Computed values

With r2SCAN+rVV10, we obtain for C20H36N6NiS2 (P-1, triclinic) an E(VB) − E(VB−1) of 0.00 eV.

Calculations on BaMg2V2O8 (I41/acd, tetragonal) with DFT (r2SCAN) yield an E(VB) − E(VB−1) of 0.00 eV.

Calculations on terbium oxyselenide (P-3m1, trigonal) with DFT (r2SCAN) yield an E(VB) − E(VB−1) of 0.00 eV.

With DFT (r2SCAN), we obtain for MgO (P63/mmc) an E(VB) − E(VB−1) of 0.00 eV.

With DFT (r2SCAN), we obtain for Ra2ZnN2 (I4/mmm, tetragonal) an E(VB) − E(VB−1) of 0.06 eV.

With DFT (r2SCAN), we obtain for RbMgInF6 (Imma, orthorhombic) an E(VB) − E(VB−1) of 0.00 eV.

Calculations on C15H15NO3S (P-1, triclinic) with r2SCAN+rVV10 yield an E(VB) − E(VB−1) of 0.00 eV.

Calculations on RbNb4Br11 (Pmma) with r2SCAN+rVV10 yield an E(VB) − E(VB−1) of 0.00 eV.

With r2SCAN+rVV10, we obtain for C14H19BF2O3 (P-1, triclinic) an E(VB) − E(VB−1) of 0.00 eV.

With r2SCAN+rVV10, we obtain for Ra2TeS (R-3m, rhombohedral) an E(VB) − E(VB−1) of 0.00 eV.

Calculations on Ag6SeS2 (C2/m, monoclinic) with DFT (r2SCAN) yield an E(VB) − E(VB−1) of 0.14 eV.

With DFT (r2SCAN), we obtain for CuCdGaS3 (Cm, monoclinic) an E(VB) − E(VB−1) of 0.24 eV.

Calculations on KAg3S2 (Fd-3m, cubic) with DFT (r2SCAN) yield an E(VB) − E(VB−1) of 0.00 eV.

With DFT (r2SCAN), we obtain for CsRb2Pb2F7 (C2/m, monoclinic) an E(VB) − E(VB−1) of 0.44 eV.

With r2SCAN+rVV10, we obtain for CaPdCl6 (P-31c, trigonal) an E(VB) − E(VB−1) of 0.00 eV.

Calculations on Y5AgSe8 (F-43m) with r2SCAN+rVV10 yield an E(VB) − E(VB−1) of 0.00 eV.

Calculations on C6H12N2O5S (P-1, triclinic) with r2SCAN+rVV10 yield an E(VB) − E(VB−1) of 0.00 eV.

Calculations on C7H6ClNS (P-1) with r2SCAN+rVV10 yield an E(VB) − E(VB−1) of 0.03 eV.

With DFT (r2SCAN), we obtain for K4Ta2O7 (C2/m, monoclinic) an E(VB) − E(VB−1) of 0.09 eV.

With r2SCAN+rVV10, we obtain for WMo3Se2S6 (P3m1, trigonal) an E(VB) − E(VB−1) of 0.09 eV.

With r2SCAN+rVV10, we obtain for C8H18N4O6 (P21/c, monoclinic) an E(VB) − E(VB−1) of 0.00 eV.

With DFT (r2SCAN), we obtain for Zr4O5N2 (P1, triclinic) an E(VB) − E(VB−1) of 0.05 eV.

Calculations on NH4BC4N4 (I41/a, tetragonal) with r2SCAN+rVV10 yield an E(VB) − E(VB−1) of 0.00 eV.

With DFT (r2SCAN), we obtain for ThHfN2Te (P21/m, monoclinic) an E(VB) − E(VB−1) of 0.44 eV.